Q: What does vdW-DF3-opt1 give for the (110) surface of Sc3HfCu2 (P4/mmm) (9.0 Å film) (remark: doubtful: it includes the strain energy of another functional's geometry)?
A: The surface energy γ is 1.5 J/m2.